{"compound": "Al3Ni2Ag", "space_group": "P2/m, No. 10", "method": "DFT-r2SCAN", "mean distance d_avg of the 12 nearest atoms from the Ni site [angstrom]": 2.663}
{"compound": "Au2NiPt", "space_group": "P2/m, No. 10", "method": "DFT-PBEsol", "mean distance d_avg of the 12 nearest atoms from the Ni site [angstrom]": 2.756}